Computed values

r2SCAN meta-GGA predicts that MoBe4Cd3Sn8P16 [I-4, No. 82] has a formation energy per atom of -0.14 eV per atom. r²SCAN+rVV10 predicts that Fe2In2S5 [P2/c] has a formation energy per atom of -0.56 eV per atom.